Calculated properties

HSE06+D3 gives a two-dimensional crystal of Hf₂SnSe₆ (No. 12) (1 layer thick) a computed band-gap energy of 1.14 eV.
MACE-MPA-0 (machine-learned potential) gives Ta₅Mn₄Rh (No. 123) a compression modulus of 232 GPa.